Simulation summary

Formula  Symmetry  System  Method  Remark  Energy of substitution [eV]
famatinite-type Cu₃SbSe₄  -  Ru_Sb defect, 1 in every 4 substituted  r²SCAN+SOC  doubtful: it includes the strain energy of another functional's geometry  0.42
Sc₄CuC₂Sb  P6̄m2  In_Sb defect, 1 in every 4 substituted  HSE06  -  0.38
Hf₂GaC  R3m  Si_Ga defect, 1 in every 7 substituted  PET-MAD-S 1.6 (machine-learned potential)  -  -0.06
FrMnSb  P4/nmm  P substituting for Sb, 1 in 8  r²SCAN+rVV10  -  -0.26
Al8Ge  I4/mmm  Ga substituting for Al (next to 11 Al and 1 Ge), 1 in 24  r2SCAN  -  0.21
TiIr₃  P6₃/mmc  vanadium dopant on a Ti site, 1 in every 6 substituted  HSE06  -  0.80
CoNi₃Al₄  P4/mmm  Fe_Co defect, 1 in every 8 substituted  PBEsol  -  0.30
Pb₃SnS₄  P2₁/m  Sb_Pb defect (site 2 of 3), 1 in every 12 substituted  PET-OMAD-S (machine-learned potential)  -  0.93
InAs  -  Sr_In defect, 1 in every 16 substituted  N12  -  0.40
chalcopyrite AgAlS₂  -  Hf_Ag defect, 1 in every 8 substituted  r2SCAN  -  2.22
MgIn2SnAs4  I-42m  Ag substituting for Mg, 1 in 5  HSE06  -  2.23
MnC₄N₆  P4₂/mnm  P_N defect (next to 1 C), 1 in every 24 substituted  PBEsol  not the ground state  1.64
SrAuP  P63/mmc  Pb substituting for Au, 1 in 8  LDA  doubtful: it includes the strain energy of another functional's geometry  2.11
Cu₂In₂S₃Te  C2  Cd_Cu defect, 1 in every 8 substituted  PBEsol  -  0.33
Ir₇Cu  Fm3̄m  Li_Cu defect, 1 in every 4 substituted  PET-MAD-S 1.6 (machine-learned potential)  -  -1.12
In6P5As  P-4m2  Sb substituting for P (site 2 of 3), 1 in 10  r²SCAN+SOC  doubtful: it includes the strain energy of another functional's geometry  0.58